compound  symmetry  case  method  result
AlInCu₂O₄  No. 10  pressure: 3 GPa  mBJ  electron effective mass 0.65 electron masses
PtSeO₄  No. 63  -  DFT (LDA)  volume 11.2 Å³ per atom